PBEsol predicts that the neutral Li vacancy (VLi) in a sheet of SnLiBr$_3$ (20-atom cell) (remark: doubtful) has a WF of 5.96 eV.

HISS gives a Ni$_4$TiMg$_3$(110) slab (P4/mmm, tetragonal) (10.5 Å film) a WF of 3.98 eV.

HSE06 predicts that a slab cut parallel to the (110) plane of PbPtHf (about 11 Å thick, with Ge for the outermost Pb) has a WF of 4.03 eV.

PBEsol predicts that a slab cut parallel to the (110) plane of Au$_2$ScMg (about 9 Å thick) has a WF of 3.80 eV.

WC gives a Co$_4$LaB$_4$(001) slab (P4$_2$/n, tetragonal) (5.6 Å film) a WF of 3.79 eV.

PBEsol predicts that an AuIrTi(100) slab (C2/m, monoclinic) (4.4 Å film) has a WF of 4.62 eV.

optB86b-vdW predicts that the (10-10) surface of CrIr5 (P-62m) (16.2 Å film) has a WF of 5.28 eV.

BEEF-vdW gives a NiSc$_2$As(010) slab (Amm2, orthorhombic) (3.7 Å film) a WF of 3.47 eV.

r²SCAN gives a Cu$_2$RhMg$_3$(10$\bar{1}$0) slab (P$\bar{3}$m1, trigonal) (7.6 Å film) a WF of 3.81 eV.

vdW-DF-cx predicts that a Cu$_4$Ni(101) slab (I4/mmm, tetragonal) (7.4 Å film) has a WF of 4.42 eV.

HSEsol+SOC gives an In$_2$IrBa(110) slab (Cmcm, orthorhombic) (12.3 Å film) a WF of 3.96 eV.

r²SCAN gives a NiPt$_4$Fe$_5$(110) slab (Pmmm, orthorhombic) (4.3 Å film) a WF of 4.76 eV.